{"compound": "Ga2BiSb", "space_group": "I-42d", "method": "r²SCAN", "meta-GGA (r2SCAN) adsorption energy for *H [eV]": 0.58, "meta-GGA (r2SCAN) adsorption energy for *S [eV]": -0.37, "hydrogen adsorption energy minus sulfur adsorption energy with the r2SCAN meta-GGA functional [eV]": 0.95}
{"compound": "tetragonal Sn2InNi2Co2Sc(112) slab", "space_group": "P-4m2", "system": "slab: large", "method": "r²SCAN", "meta-GGA (r2SCAN) adsorption energy for *H [eV]": -0.64, "meta-GGA (r2SCAN) adsorption energy for *S [eV]": -2.17, "hydrogen adsorption energy minus sulfur adsorption energy with the r2SCAN meta-GGA functional [eV]": 1.52}
{"compound": "trigonal Ta3C2(0001) slab", "space_group": "P-3m1", "system": "slab: large", "method": "r²SCAN", "meta-GGA (r2SCAN) adsorption energy for *H [eV]": -1.40}
{"compound": "tetragonal Pd2CaSi2", "space_group": "I4/mmm", "method": "r²SCAN", "meta-GGA (r2SCAN) adsorption energy for *H [eV]": -0.34, "r2SCAN-calculated adsorption energy E_ads for CO [eV]": -0.774, "atomic hydrogen adsorption energy minus CO adsorption energy from the r²SCAN meta-GGA [eV]": 0.43}